DFT results

- orthorhombic Pd3Mg (Fmmm): HSE06 density of states N(E) averaged over approximately E_F ± 0.4 eV 0.394 states/eV per atom
- Li2ThTl2S4 (C2/m): HSE06 calculated largest gap near E_F 2.640 eV, calculated E_LUMO − E_HOMO 2.640 eV
- tetragonal CoPtCu2 (P4mm): r2SCAN lattice parameter along the a axis 2.677 Å, length of lattice vector c 6.941 Å
- (010)-oriented orthorhombic PdAg5 surface (Cmmm), 12.0 Å thick layer: HSE06 vacuum work function 4.20 eV